Simulation summary

HSE06 hybrid DFT predicts that PtIn6Ga2O8 [Fm-3m] has a theoretical Eg^dir of 1.66 eV.
HSE06 hybrid DFT predicts that Mg2LaH7 [P41212] has a theoretical Eg^dir of 3.94 eV.
HSE06 hybrid DFT gives AlHTe [Pmn21] a theoretical Eg^dir of 3.29 eV, a crystal density of 3.46 g/cm³ and a decomposition energy (negative if stable) of 32 meV/atom.
HSE06 hybrid DFT gives As2TeSe2 [C2] a theoretical Eg^dir of 1.37 eV.